crystal  system  theory  remark  oxygen-17 quadrupolar coupling C_Q [MHz]
amorphous InGaZnO4  O atom (bonded to 1 In and 3 Zn at 1.96 to 2.09 Å), defect-free, melt-quenched sample 5  LAK on r²SCAN geometries  such values missed their lab check; a learned potential made the glass  -2.30